Computed values

monoclinic Sr2RuCuZn6 (space group C2/m), biaxial ε∥ = +2%, (001) plane / r2SCAN / electronic DOS in a window of about ±0.2 eV centered on the Fermi energy 0.396 states/eV per atom / energy difference ΔE with respect to the unstrained lattice 3.575 meV atom⁻¹ / average in-plane normal stress (+ tensile, − compressive) 1.308 GPa
BaCu2Ga5 (space group Immm) / r2SCAN / density 6.799 g/cm³ / ⟨dNN⟩ 2.556 Å / cell length a 4.172 Å / lattice parameter b 7.115 Å / unit-cell edge length c 10.09 Å / ⟨d⟩ from the Cu site to its 7 NNs 2.535 Å
tetragonal Ti2CrIr2NiIn2 (space group P-4m2) / PET-OMat-S (machine-learned potential) / E_form -0.3 eV atom⁻¹
L21 TiRu2Si, uniaxially strained by +1% along [110], zero transverse strain / r2SCAN / ⟨dNN⟩ 2.583 Å / shortest Ru–neighbor distance in the first coordination shell 2.582 Å / first-shell Ru bond distance (max.) 2.602 Å
triclinic NiAg2Cu2Ir2 (space group P1), P1 site ordering, fraction of unlike pairs = 68% / MACE-MPA-0 (machine-learned potential) / bulk modulus B 158 GPa
cubic Ba2SrRuO6 (space group Fm-3m) / optB88-vdW / E_form -2.5 eV atom⁻¹
hexagonal Nb4Zn3 (space group P6/mmm), in the unit cell of Nb4Al3 / PBEsol (remark: doubtful) / electronic DOS in a window of about ±0.2 eV centered on the Fermi energy 0.654 states/eV per atom
N-Nb2O5, biaxial ε∥ = +1.5%, (100) plane / HSE06 / calculated lowest direct band-gap energy E_dir 3.530 eV / harmonic average of the effective mass of holes over crystal directions 9.110 m₀ / energy difference ΔE with respect to the unstrained lattice 5.292 meV atom⁻¹ / average in-plane normal stress (+ tensile, − compressive) 4.023 GPa; vs experiment: unstrained Nb2O5 (orthorhombic, Pbam): band gap 3.5 eV
orthorhombic TiTe3Se (space group Ama2) / r2SCAN / E_form -0.5 eV atom⁻¹
Cd2LuPt (space group Cmcm) / r2SCAN+SOC / atomic volume 21 Å³/atom
tetragonal Mg3TiRh4 (space group P4/mmm), uniaxially strained by +3.6% along [001], zero transverse strain / r2SCAN-L (remark: doubtful) / energy difference ΔE with respect to the unstrained lattice 9.679 meV atom⁻¹
monoclinic HfNbCoGe2 (space group C2/m), biaxially strained by +2% in the (001) plane, cell otherwise fixed / PBEsol / calculated band-gap energy 0.0 eV
TaNbNi (space group Fmmm) / PBEsol / bulk modulus B 221 GPa
Ag3TaSSe3 (space group R3m), +2% biaxial strain in the (11-20) plane, other dimensions held / PET-OMat-S (machine-learned potential) / energy difference ΔE with respect to the unstrained lattice 3.510 meV atom⁻¹ / average in-plane normal stress (+ tensile, − compressive) 0.891 GPa
orthorhombic PtAgCuAl (space group Pmmm) / PBEsol / E_form -0.4 eV atom⁻¹
Ba4BiI5 (space group Immm), +1.12% shear strain between [010] and [001] / r2SCAN / calculated lowest direct band-gap energy E_dir 1.560 eV